Computed values

When germanium-III is calculated with Tersoff (force field), the bulk modulus is 33 GPa. In the lab, it shows a bulk modulus of 76 GPa (Ge-III, st12, pressure derivative fixed at 5, compression).

We ran PBEsol on an aluminum-on-indium substitution (site 3 of 5) in trigonal As4Ga3In5P4 (P3m1, #156) (1-in-15 replacement) (remark: doubtful) and found that its substitution energy is -0.66 eV.

When the (11-20) surface of rhombohedral MgS3Te2Zn4 (R3m, #160) (film 4.0 angstroms in thickness) is calculated with PBEsol, the theoretical band gap is 2.87 eV.

We ran MACE-MPA-0 (machine-learned potential) on the (10-11) surface of rhombohedral Ti-Co compound Ti7Co6 (R-3m, #166) (film 4.2 angstroms in thickness) (remark: doubtful: this method may have relaxed the cell to another structure than the given one) and found that its surface energy is 2.25 J/m².

We ran HSE06 on the (100) surface of orthorhombic Sc-Ta-Co-Bi compound ScTaCo2Bi2 (Pmn2_1, #31) (film 8.6 angstroms in thickness) and found that its ionization potential is 4.36 eV.

When Cu8TeSe3S4 (P1) is calculated with PBEsol, the mean distance from Se to its 4 nearest neighbours is 2.385 Å.

We ran LDA on tetragonal Cs2F5MoO (I4mm, #107) (remark: doubtful) and found that its mean electron mass is 8.00 electron masses.

When an iron-on-titanium substitution (12-fold site) in tetragonal Ti5Se4 (titanium selenide) (I4/m, #87) (1-in-15 replacement) is calculated with HSE06, the largest spin moment on one atom is 3.112 μB.

We ran optB86b-vdW on a neutral Mo vacancy in ZrWMo2S8 (P-6m2) (36-atom cell) and found that its density of states within about 0.4 eV of the Fermi level is 0.188 states/eV per atom.

When cubic AlCsH6KLi (F-43m, #216) is calculated with TPSSh, the volume is 13.2 Å³ per atom.

We ran HSE06+D3(BJ) on a sheet of Pd5SnSe2 (I4/mmm) (2 layers) and found that its density of states within about 0.2 eV of the Fermi level is 0.361 states/eV per atom.

When trigonal Fe-Co-Pd compound FeCo6Pd (P3m1, #156) is calculated with HSE12 (remark: doubtful: the run may have ended in a false, metastable or unconverged electronic or spin state), the density of states within about 0.2 eV of the Fermi level is 0.188 states/eV per atom and the spin polarisation near the Fermi level is 10.67 %.

When the (100) surface of Ta2NbW5 (I4/mmm) (11.3 Å film) is calculated with r2SCAN, the work function is 4.78 eV.

When tetragonal Y2ScGe2 (yttrium scandium germanide) (P4/mbm, #127) is calculated with SevenNet-0 (machine-learned potential), the lowest optical phonon at the zone centre (negative if imaginary) is 83.36 cm⁻¹.

When orthorhombic SrAuP (strontium gold phosphide) (Immm, #71) is calculated with r²SCAN+SOC (remark: doubtful), the density of states within about 0.4 eV of the Fermi level is 0.097 states/eV per atom.

When the (001) surface of VMo2 (C2/m) (4.4 Å film) is calculated with LDA, the density of states within about 0.2 eV of the Fermi level is 1.419 states/eV per atom.

We ran PBEsol+SOC on rhombohedral Ba2O6PrSb (R-3, #148) and found that its net moment is 0.20 μB per atom.

We ran HSE06 on rhombohedral ScBi3S6 (scandium bismuth sulfide) (R-3, #148) and found that its lattice constant a is 11.92 Å and its lattice constant c is 12.93 Å.

When tetragonal LiAgAl2Se4 (lithium silver aluminum selenide) (I-4, #82) is calculated with PET-OMAD-S (machine-learned potential), the shear modulus (Hill average) is 17.53 GPa, the Young's modulus (Hill average) is 46.78 GPa, the elastic constant C11 is 64.23 GPa, the elastic constant C12 is 38.19 GPa, the elastic constant C13 is 40.18 GPa and the elastic constant C33 is 58.96 GPa.

We ran HSE06 on the (101) surface of tetragonal Co-In compound CoIn2 (I4/mcm, #140) (film 8.4 angstroms in thickness) and found that its work function is 4.26 eV.

We ran HSE06 on a neutral cobalt-on-chromium antisite in cubic InCr4CoSe8 (indium chromium cobalt selenide) (F-43m, #216) (28-atom supercell) and found that its density of states within about 0.4 eV of the Fermi level is 0.098 states/eV per atom, its spin polarisation near the Fermi level is 91.86 %, its net spin moment of the cell is 16.98 μB and its largest spin moment on one atom is 3.133 μB.

We ran r2SCAN on monoclinic SrRhO4 (strontium rhodium oxide) (C2/c, #15) and found that its mean distance from Rh to its 6 nearest neighbours is 1.928 Å.

We ran HSE06 on a neutral missing niobium atom (14-fold site) in orthorhombic AsB2Nb5 (Fmmm, #69) (supercell size: 32 atoms, reference: pure elements) (remark: doubtful: it includes the strain energy of another functional's geometry) and found that its defect formation energy is 3.71 eV.

When the (11-20) surface of rhombohedral Na4CdAs2 (sodium cadmium arsenide) (R-3m, #166) (film 5.1 angstroms in thickness) is calculated with r²SCAN+D3(BJ) (remark: doubtful: it includes the strain energy of another functional's geometry), the surface energy is 0.43 J/m².

When a gold-on-cobalt substitution in rhombohedral Sc-Ru-Co compound Sc2Ru3Co (R-3m, #166) (1-in-4 replacement) is calculated with BEEF-vdW (remark: doubtful: it includes the strain energy of another functional's geometry), the substitution energy is 0.23 eV.

We ran r2SCAN on the (0001) surface of hexagonal Ir-Rh-Cu compound IrRh3Cu3 (P6_3/m, #176) (film 8.6 angstroms in thickness) and found that its work function is 5.09 eV.

We ran HSEsol on orthorhombic CdCu2GeS2Se2 (Fmm2, #42) and found that its median energy of the optical transitions is 5.127 eV.

We ran LDA on a barium-on-lanthanum substitution (site 2 of 2) in rhombohedral La2YScO6 (lanthanum yttrium scandium oxide) (R3, #146) (1-in-6 replacement) (remark: doubtful: the moment doesn't fit the electron count, so bands are partly filled on this k-mesh) and found that its net spin moment of the cell is 0.896 μB and its largest spin moment on one atom is 0.159 μB.

We ran PET-OMat-S (machine-learned potential) on tetragonal Hf4NiGe (hafnium nickel germanide) (I422, #97) and found that its volume is 18.9 Å³ per atom.

When HfZr2Fe7Co2 (C2) is calculated with r2SCAN, the mean distance from Co to its 6 nearest neighbours is 2.453 Å and the mean distance from Fe to its 6 nearest neighbours is 2.456 Å.

When a neutral Al-on-P antisite (site 2 of 4) in Ga5AlP6 (Pmm2) (24-atom cell, from the pure elements) is calculated with PBEsol (remark: doubtful), the defect formation energy is 2.94 eV.

We ran PBEsol on a hafnium-on-ytterbium substitution in zircon-type ytterbium vanadate (1-in-6 replacement) (remark: 4f moments left out) and found that its density of states within about 0.4 eV of the Fermi level is 0.412 states/eV per atom, its net spin moment of the cell is 0.001 μB and its largest spin moment on one atom is 0.001 μB.